Simulation summary

Q: What does transition-state theory with Eckart tunneling on ωB97M-V//ωB97X-D3(BJ) give for the gas-phase protolysis Zn(CH3)2 + HI → Zn(CH3)I + CH4 (remark: this method missed its lab check on rates)?
A: The log10 of the reaction probability per collision (100 °C, high-pressure limit) is -8.4, the log10 of the reaction probability per collision (200 °C, high-pressure limit) is -7.3, the log10 of the reaction probability per collision (300 °C, high-pressure limit) is -6.6 and the log10 of the reaction probability per collision (400 °C, high-pressure limit) is -6.0.